First-principles data

When the aqueous cleavage of the Si-O bond of Si(OH)2-O in the ring Si(OH)2O(Si(OH)2O)3 (a cluster model of SiO2) by HF with H3O⁺ (3 further explicit waters, etchant at 1 mol/L, its parts already together, an alternative to the lowest path found, associative path) is calculated with PBE0-D3(BJ)/SMD//B3LYP-D4 (remark: this method missed its lab check), the maximum Gibbs energy rise from the reactants or any minimum to a later transition state at 25 °C is 46.7 kJ/mol.